PBEsol predicts that the (11-20) face of trigonal Mo2CrRuN4 (P3m1) (film 7.0 angstroms in thickness) has a D(E) averaged from about 0.2 eV below to about 0.2 eV above E_F of 0.651 states/eV per atom. HSEsol predicts that monoclinic Au4Cu5Zn (C2/m) has a D(E) averaged from about 0.2 eV below to about 0.2 eV above E_F of 0.224 states/eV per atom. PBEsol gives the (1 0 0) face of monoclinic Mg5HfAu6 (C2/m) (film 13.9 angstroms in thickness) a D(E) averaged from about 0.2 eV below to about 0.2 eV above E_F of 0.384 states/eV per atom. PBEsol gives a (001) film of Pd3AuSn (around 9 Å in thickness, indices relative to the ordered structure's axes, outermost Sn exchanged for Sb) a D(E) averaged from about 0.2 eV below to about 0.2 eV above E_F of 0.499 states/eV per atom. HISS predicts that the (11-20) face of rhombohedral Sc4Pt2AuAg (R-3m) (film 11.7 angstroms in thickness) has a D(E) averaged from about 0.2 eV below to about 0.2 eV above E_F of 0.560 states/eV per atom. HSE06 gives rhombohedral V3Ru3Ga2 (R3m) a D(E) averaged from about 0.2 eV below to about 0.2 eV above E_F of 0.315 states/eV per atom. AM05 predicts that the (0 0 1) face of orthorhombic W6Mo (Fmmm) (film 15.6 angstroms in thickness) has a D(E) averaged from about 0.2 eV below to about 0.2 eV above E_F of 0.652 states/eV per atom. r²SCAN+D3(BJ) predicts that a sheet of Ni5AsTe2 (I4/mmm) (2 layers) has a D(E) averaged from about 0.2 eV below to about 0.2 eV above E_F of 0.686 states/eV per atom. r²SCAN predicts that the (0 0 1) face of orthorhombic HfZn2Ga2 (Cmcm) (film 7.7 angstroms in thickness) has a D(E) averaged from about 0.2 eV below to about 0.2 eV above E_F of 0.446 states/eV per atom. optB88-vdW gives the (110) surface of SnCoGe (F-43m) (18.7 Å film) (remark: doubtful: the k-mesh, or the interpolation on it, may be too coarse) a D(E) averaged from about 0.2 eV below to about 0.2 eV above E_F of 0.626 states/eV per atom. PBEsol predicts that the (100) surface of Mg2Rh2Si (P4/mbm) (6.1 Å film) has a D(E) averaged from about 0.2 eV below to about 0.2 eV above E_F of 0.646 states/eV per atom. HISS predicts that the (1 0 1) face of tetragonal Ti2Co2Cu (P4/mbm) (film 10.5 angstroms in thickness) has a D(E) averaged from about 0.2 eV below to about 0.2 eV above E_F of 0.409 states/eV per atom. HISS predicts that Ta2WMn (Fm-3m) has a D(E) averaged from about 0.2 eV below to about 0.2 eV above E_F of 0.738 states/eV per atom and an average Fermi velocity of 4.423 10⁵ m/s. r²SCAN predicts that the (1 1 0) face of tetragonal Ba5AuAg4 (P4/mmm) (film 5.6 angstroms in thickness) (remark: doubtful) has a D(E) averaged from about 0.2 eV below to about 0.2 eV above E_F of 0.843 states/eV per atom. OFR2 predicts that WMoIrAg (Pmma) has a D(E) averaged from about 0.2 eV below to about 0.2 eV above E_F of 0.583 states/eV per atom. HSE06 gives a (0001) film of Sc3Rh2 (about 11 Å thick, with Hf for the outermost Sc) a D(E) averaged from about 0.2 eV below to about 0.2 eV above E_F of 0.588 states/eV per atom. GAM gives AgCu2Al (Pmmn) a D(E) averaged from about 0.2 eV below to about 0.2 eV above E_F of 0.326 states/eV per atom. OFR2 gives orthorhombic NbPtPd4 (Cmmm) a D(E) averaged from about 0.2 eV below to about 0.2 eV above E_F of 0.706 states/eV per atom. LDA predicts that the (1 0 0) face of tetragonal TlCuF3 (I4/mcm) (film 8.9 angstroms in thickness) has a D(E) averaged from about 0.2 eV below to about 0.2 eV above E_F of 0.261 states/eV per atom. vdW-DF-C09 gives the (1 0 0) face of monoclinic TaMo10 (C2/m) (film 16.8 angstroms in thickness) a D(E) averaged from about 0.2 eV below to about 0.2 eV above E_F of 0.700 states/eV per atom. v2-sregTM gives the (010) surface of Sc5ZrRh6 (Cmmm) (20.2 Å film) a D(E) averaged from about 0.2 eV below to about 0.2 eV above E_F of 0.581 states/eV per atom. rMS-RPBEl predicts that cubic TiIrCuAl (F-43m) has a D(E) averaged from about 0.2 eV below to about 0.2 eV above E_F of 0.763 states/eV per atom and an average Fermi velocity of 3.020 10⁵ m/s. r²SCAN predicts that the (1 0 0) face of tetragonal Sc2MoGa5 (I4mm) (film 12.3 angstroms in thickness) has a D(E) averaged from about 0.2 eV below to about 0.2 eV above E_F of 0.505 states/eV per atom. BEEF-vdW predicts that the (010) surface of Ni2AuAgSn4 (C2/m) (4.1 Å film) (remark: doubtful) has a D(E) averaged from about 0.2 eV below to about 0.2 eV above E_F of 0.532 states/eV per atom. HSE06 gives tetragonal PtNi2Ga (I-4m2) a D(E) averaged from about 0.2 eV below to about 0.2 eV above E_F of 0.668 states/eV per atom and an average Fermi velocity of 4.211 10⁵ m/s. r²SCAN gives the (0 0 1) face of orthorhombic HfPd8Al2 (Immm) (film 18.2 angstroms in thickness) a D(E) averaged from about 0.2 eV below to about 0.2 eV above E_F of 0.299 states/eV per atom. r²SCAN gives the (10-11) face of rhombohedral BaMg2Ag2Ga2 (R-3m) (film 7.8 angstroms in thickness) a D(E) averaged from about 0.2 eV below to about 0.2 eV above E_F of 0.534 states/eV per atom. HSE06 predicts that the (1 0 0) face of tetragonal YTiGe (I4/mmm) (film 6.0 angstroms in thickness) has a D(E) averaged from about 0.2 eV below to about 0.2 eV above E_F of 0.353 states/eV per atom, a spin polarization ratio near the Fermi energy of 11.75 % and a maximum local spin moment of 1.676 Bohr magnetons. PBEsol gives tetragonal PdNiAu6 (I4/mmm) a D(E) averaged from about 0.2 eV below to about 0.2 eV above E_F of 0.510 states/eV per atom, a Hill shear modulus of 29.07 GPa, an aggregate Young's modulus Y (VRH) of 82.81 GPa, a second-order elastic constant C11 of 213.0 GPa, a second-order elastic constant C12 of 157.6 GPa and a second-order elastic constant C13 of 176.3 GPa. r²SCAN+SOC gives the (0 0 1) face of cubic ZrB12 (Fm-3m) (film 7.4 angstroms in thickness) a D(E) averaged from about 0.2 eV below to about 0.2 eV above E_F of 0.223 states/eV per atom. r²SCAN gives the (11-20) face of trigonal TiNbCAs (P-3m1) (film 4.9 angstroms in thickness) a D(E) averaged from about 0.2 eV below to about 0.2 eV above E_F of 0.506 states/eV per atom. PBEsol gives the (1 1 0) face of tetragonal MgZr5Zn4 (P4/mmm) (film 9.4 angstroms in thickness) a D(E) averaged from about 0.2 eV below to about 0.2 eV above E_F of 0.939 states/eV per atom.